Task: estimate the PBE result for AlC2Zr3 MAX phase.
Answer: formation enthalpy -0.8 eV per atom

Q: What does PBE give for tetragonal O2PbSTi [P4/mmm, #123]?
A: The formation enthalpy is -1.7 eV per atom.

Task: estimate the PBE+D3(BJ) result for rhombohedral STeW [R3m, #160].
Answer: CBM effective mass 0.44 mₑ

Q: What does PBEsol give for tetragonal As2W [I4/mmm, #139]?
A: The frequency of the lowest Γ-point optical mode (negative values denote imaginary frequencies) is 129.2 cm-1.

Q: What does PBEsol give for orthorhombic CsO [Immm, #71] (+2% uniaxial strain along [001])?
A: The static dielectric constant is 8.

Q: What does PBE give for trigonal C2NbSi [P3m1, #156]?
A: The volume is 12 Å^3/atom.

Q: What does PBE give for rhombohedral CSiTaTi [R3m, #160] (at 1.5 GPa)?
A: The a is 3.070 Å, the c is 19.91 Å, the density ρ is 8.245 g/cm³, the average nearest-neighbor distance is 2.286 Å, the minimum first-shell coordination distance d_min of Si is 2.755 Å and the distance from Si to its farthest first-shell neighbor is 3.070 Å.

Task: estimate the r2SCAN result for orthorhombic O5SnW [Pmn21, #31].
Answer: hole conductivity effective mass (directional harmonic mean) 2.400 mₑ

Task: estimate the LDA result for tetragonal O2PbZn [P4mm, #99].
Answer: formation enthalpy -1.3 eV per atom

Experimentally, Li2Si2O5 (Ccc2) has a formation enthalpy of -602.5 kcal/mol (298 K, crystalline, from the elements).
Q: What does PBE give for Li2Si2O5 [Ccc2]?
A: The formation enthalpy is -2.6 eV per atom.

Task: estimate the rev-vdW-DF2 result for HfPtS2Te2 [Pm].
Answer: density of states within about 0.2 eV of the Fermi energy 0.188 states/eV per atom

Q: What does PBEsol give for cubic CdCu [Pm-3m, #221] (+1.5% biaxial strain in the (001) plane) (remark: doubtful)?
A: The energy difference ΔE with respect to the unstrained lattice is 1.684 meV/atom.

In experiments on unstrained O2Sn (P42/mnm), the band gap is 3.6 eV (bulk).
Task: estimate the PBE0@PBE result for monoclinic O2Sn [C2, #5] (+2% biaxial strain in the (001) plane, other dimensions held).
Answer: computed band gap 4.7 eV

In experiments on unstrained BiFeO3 (R3c), the ordered moment is 3.75 μB (for Fe).
Q: What does PBE give for rhombohedral BiFeO3 [R3c] (+3% biaxial strain in the (0001) plane, other dimensions held)?
A: The maximum atom-resolved spin moment is 3.736 Bohr magnetons, the energy difference ΔE with respect to the unstrained lattice is 19.14 meV/atom and the average of the two in-plane principal stresses (tension taken as positive) is 7.613 GPa.

Task: estimate the r2SCAN result for cubic CoFe2Ni [Fm-3m, #225] (at 6 GPa).
Answer: density of states within about 0.2 eV of the Fermi energy 1.216 states/eV per atom, spin polarization ratio near the Fermi energy -78.68 % and maximum atom-resolved spin moment 3.000 Bohr magnetons

Q: What does PBE give for cubic Fe7Hf6Li16 [Fm-3m, #225]?
A: The net magnetization is 0.5 Bohr magnetons per atom.

Q: What does PBE give for CsRbZrCl6 [F-43m] (+0.8% uniaxial strain along [110])?
A: The density ρ is 2.900 g/cm³, the average nearest-neighbor distance is 2.765 Å, the minimum first-shell coordination distance d_min of Cs is 3.748 Å, the distance from Cs to its farthest first-shell neighbor is 3.781 Å and the mean ε_trans is -0.211 %.

Task: estimate the PBEsol result for cubic CuNiPt [F-43m, #216].
Answer: a 5.548 Å, density ρ 12.34 g/cm³ and average nearest-neighbor distance 2.402 Å

Q: What does LDA give for NbSSe [R3m] (+0.8% biaxial strain in the (0001) plane)?
A: The density of states within about 0.2 eV of the Fermi energy is 0.915 states/eV per atom and the avg. Fermi velocity v_F is 2.268 10⁵ m/s.

Q: What does PBEsol give for Ga3NP2 [P3m1]?
A: The bulk modulus is 99 GPa.

Task: estimate the WC result for Ag2CoSn [Pm] (spins alternating (010) planes) (remark: doubtful: it includes the strain energy of another functional's geometry).
Answer: total energy with respect to the ferromagnetically initialised solution -11.34 meV per Co atom

Task: estimate the PBE+D3(BJ) result for hexagonal B2NP [P-6m2, #187] (at 3 GPa).
Answer: volume 11 Å^3/atom

Task: estimate the PBEsol result for monoclinic AlCuF8K4 [C2/m, #12] (-3% biaxial strain in the (001) plane).
Answer: a 13.59 Å, b-axis lattice constant 3.710 Å, c 8.782 Å, density ρ 3.137 g/cm³, average nearest-neighbor distance 2.093 Å and minimum first-shell coordination distance d_min of K 2.429 Å

Q: What does SCAN give for orthorhombic Ti2W3 [Fmmm, #69] (-1.5% biaxial strain in the (010) plane)?
A: The density of states within about 0.2 eV of the Fermi energy is 1.033 states/eV per atom.